First-principles data

1. gallium on the hafnium site near the interface of a-HfO2 on a-InGa3Zn2O8, d = 1.7 Å from interface 1 into a-HfO2, local coordination 5 × O: TASK (remark: one site in one model; one charge is only metastable; the glass itself may hold the carrier; the same calculation in HSE06 missed its lab check) transition level above valence band of amorphous InGa3Zn2O8 (0/-1) 0.32 eV
2. gallium on the aluminum site near the interface of a-Al2O3 on a-InGa3Zn2O8, d = 2.0 Å from interface 2 into a-Al2O3, local coordination 4 × O: TASK (remark: one site in one model; one charge is only metastable; the glass itself may hold the carrier; the same calculation in HSE06 missed its lab check) transition level above valence band of amorphous InGa3Zn2O8 (+1/0) -0.21 eV